Hg on Ga's site in beta-Ga2O3 (C2/m) (in its lowest form at each charge) was studied in DD-r2SCAN (remark: not checked against measurements), where its relaxation volume in charge state 0 equals 10.9 Å^3.
Within RPBE, Cd at the Ti position in C54 titanium disilicide (remark: not checked against measurements) is found to have a trace of the relaxation volume tensor of 9.6 Å^3, a strain derivative of the formation energy under tensile biaxial strain in the (001) plane of -109 meV/% and a ∂E_form/∂ε for [100] uniaxial loading with free lateral relaxation, tensile strain positive of -20 meV/%.